At the DFT-PBE level, V_O^0 (site 1 of 4) in Ge3SiO8 [C2, monoclinic] (24-site supercell) shows an average outward relaxation of the first-neighbor shell around the defect of -0.282 Å and a maximum atomic displacement in the host lattice of 0.397 Å.
According to DFT-PBE, a neutral Co interstitial in CoSi2 [I4/mmm] (under -1.2% of biaxial strain in the (001) plane, 24-atom cell, Si-rich) has a defect formation energy of 1.12 eV.
According to DFT-PBE, V_O^0 (site 1 of 6) in CdZn5O6 [P3m1, trigonal] (36-site supercell) (remark: doubtful) has a computed width of the largest electronic gap close to EF of 0.808 eV.
As measured, PbS (Fm-3m) has an ionisation energy of 5 eV (photoemission threshold). According to RPBE, a (110)-oriented surface of galena (PbS) (film thickness 16.7 Å) has an ionisation energy of 4.37 eV.
In experiments on Ru (hexagonal, P63/mmc), the density is 12.1 g/cm³ (293 K). According to DFT-PBEsol, face-centered cubic Ru has a length of lattice vector a of 3.768 Å, a density of 12.55 g/cm³, an average nearest-neighbor distance ⟨dNN⟩ of 2.665 Å and a mean bond length at the Ru site for 12-fold coordination of 2.665 Å.
At the AM05 level, VZr2NbO8 [I-4, tetragonal] shows a largest local magnetic moment (spin contribution) of 1.742 μ_B.
At the DFT-PBE level, a (11-20)-oriented surface of greenockite (CdS) (film thickness 4.2 Å) shows an average nearest-neighbor distance ⟨dNN⟩ of 2.483 Å, a slab thickness between the outermost nuclei of 2.422 Å and a minimum nearest-neighbour distance of 2.483 Å.
According to r2SCAN+D3(BJ), Na3BS3 [C2/c, monoclinic] has a mh* (harmonic average over directions) of 1.782 m₀.